iridium trisilicide (IrSi3) [No. 186] by HSE06 -> net magnetization 0.06 Bohr magnetons per atom
intermetallic GdRh [No. 221] by PBEsol -> net magnetization 3.51 Bohr magnetons per atom [observed: GdRh (phase not stated): saturation moment per atom = 3.3 μB (4.2 K)]
intermetallic SmRh2 [No. 227] by vdW-DF-cx (remark: 4f moments left out) -> net magnetization 0.00 Bohr magnetons per atom [observed: saturation moment per atom = 0.177 μB (cubic Laves)]
hexagonal CrH [P63/mmc] by r2SCAN+D3 (remark: in its own antiferromagnetic order) -> net magnetization 0.00 Bohr magnetons per atom